Simulation summary

SnF4 [I4/mmm] by r2SCAN+rVV10 -> exfoliation energy normalised by in-plane area 33.6 meV/Å², exfoliation energy per atom 111 meV atom⁻¹, ionisation energy of the monolayer 11.20 eV
orthorhombic TlOCl [Pmmn] by r2SCAN+rVV10 -> exfoliation energy normalised by in-plane area 13.5 meV/Å², exfoliation energy per atom 35 meV atom⁻¹, ionisation energy of the monolayer 7.83 eV
orthorhombic SnS [Cmc2$_{1}$] by r2SCAN+rVV10 -> exfoliation energy normalised by in-plane area 30.4 meV/Å², exfoliation energy per atom 131 meV atom⁻¹, ionisation energy of the monolayer 4.95 eV
tetragonal ZrAs$_{2}$Se [P4mm] by r2SCAN+rVV10 -> exfoliation energy normalised by in-plane area 20.4 meV/Å², exfoliation energy per atom 67 meV atom⁻¹, Fermi-level DOS of the isolated layer 0.16 per eV per atom, vacuum level difference between the two sides of the monolayer 0.15 eV, layer height h from lowest to highest nucleus 3.33 Å
Yb2Te5O13 [P-1] by r2SCAN+rVV10 -> exfoliation energy normalised by in-plane area 48.9 meV/Å², exfoliation energy per atom 69 meV atom⁻¹, ionisation energy of the monolayer 5.68 eV
trigonal ZrSe$_{2}$ [P$\bar{3}$m1] by r2SCAN+rVV10 -> exfoliation energy normalised by in-plane area 18.9 meV/Å², exfoliation energy per atom 78 meV atom⁻¹, ionisation energy of the monolayer 5.98 eV, χ (monolayer) 5.15 eV
trigonal MnAt$_{2}$ [P$\bar{3}$m1] by r2SCAN+rVV10 -> exfoliation energy normalised by in-plane area 14.4 meV/Å², exfoliation energy per atom 74 meV atom⁻¹, ionisation energy of the monolayer 5.64 eV
monoclinic Cu$_{3}$Se$_{2}$O$_{6}$F$_{2}$ [C2/m] by r2SCAN+rVV10 -> exfoliation energy normalised by in-plane area 23.3 meV/Å², exfoliation energy per atom 48 meV atom⁻¹, exfoliation energy without layer relaxation 35.8 meV/Å², ionisation energy of the monolayer 5.53 eV
orthorhombic C$_{12}$H$_{6}$F$_{2}$N$_{2}$O$_{4}$Zn [Fdd2] by r2SCAN+rVV10 -> exfoliation energy normalised by in-plane area 18.7 meV/Å², exfoliation energy per atom 40 meV atom⁻¹, ionisation energy of the monolayer 6.34 eV, χ (monolayer) 3.00 eV
Ba(NH3)2S2 [P-1] by r2SCAN+rVV10 -> exfoliation energy normalised by in-plane area 21.1 meV/Å², exfoliation energy per atom 37 meV atom⁻¹, ionisation energy of the monolayer 3.06 eV, χ (monolayer) 1.18 eV
trigonal Au$_{3}$SrBa$_{7}$ [P3m1] by r2SCAN+rVV10 -> exfoliation energy normalised by in-plane area 33.5 meV/Å², exfoliation energy per atom 227 meV atom⁻¹, exfoliation energy E$_{exf}$ referenced to a more stable stacking sequence 34.8 meV/Å², Fermi-level DOS of the isolated layer 0.93 per eV per atom, work function of the layer 2.47 eV
trigonal VTaCSe$_{2}$ [P3m1] by r2SCAN+rVV10 -> exfoliation energy normalised by in-plane area 25.9 meV/Å², exfoliation energy per atom 47 meV atom⁻¹, Fermi-level DOS of the isolated layer 0.20 per eV per atom, monolayer band overlap 0.23 eV, vacuum level difference between the two sides of the monolayer 0.36 eV